DFT results

| crystal | space group | case | lab value | functional | remark | surface energy [J/m²] |
|---|---|---|---|---|---|---|
| (11-20) C3NNb2Ti2 surface | R-3m, no. 166 | 6.2 Å thick film | - | DFT (r2SCAN) | - | 3.26 |
| Ti2TaGe | P4/mmm | (110) surface, 7.0 Å film | - | DFT-PBEsol | - | 2.00 |
| SrAgAl2Si | Imm2 | (100) surface, 4.2 Å film | - | r²SCAN+SOC | - | 1.00 |
| (11-20) RhSr2Zn surface | R3m, no. 160 | 4.3 Å thick film | - | hybrid DFT (HSE06) | doubtful: it includes the strain energy of another functional's geometry | 0.52 |
| (001) LaO3Ti surface | C2/m, no. 12 | 11.7 Å thick film | - | hybrid DFT (HSE06) | doubtful: it includes the strain energy of another functional's geometry | 1.45 |
| Pd3PtGe2 | C2/c | (001) surface, 3.8 Å film | - | BLYP | doubtful: it includes the strain energy of another functional's geometry | 0.71 |
| Rb2AsOF5 | I4mm | (100) surface, 11.8 Å film | - | DFT (r2SCAN) | - | 0.18 |
| (110) Al5NiRh2Ru2 surface | P4mm, no. 99 | 6.3 Å thick film | - | hybrid DFT (HSE06) | doubtful: it includes the strain energy of another functional's geometry | 2.28 |
| (101) Al3Co2Pt surface | P4/mmm, no. 123 | 10.7 Å thick film | - | DFT-PBEsol | - | 2.54 |
| PbSn2Te3 | Immm | (010) surface, 15.9 Å film | - | DFT (r2SCAN) | - | 0.21 |
| (11-20) wurtzite GaP surface | P63mc, no. 186 | 7.7 Å thick film | GaP (zinc-blende, F-43m): surface energy = 1.9 J/m² ((110) face) | PET-OMAD-S+D3(BJ) (machine-learned potential) | - | 1.10 |
| (100) Cd2Hg2Te5Zn surface | I-4m2, no. 119 | 9.1 Å thick film | - | DFT-PBEsol | - | 0.23 |
| Cu2SiSSe2 | Cmc21 | (100) surface, 17.0 Å film | - | hybrid DFT (HSE06) | - | 0.10 |
| (010) GeN2OTi surface | Cc, no. 9 | 6.0 Å thick film | - | AM05 | doubtful: it includes the strain energy of another functional's geometry | 1.36 |
| (001) Ca3Co4Ga2 surface | C2/m, no. 12 | 7.7 Å thick film | - | hybrid DFT (HSE06) | doubtful: it includes the strain energy of another functional's geometry | 0.75 |
| (101) La3N6Ta2 surface | I4/mmm, no. 139 | 7.9 Å thick film | - | DFT-PBEsol | - | 1.35 |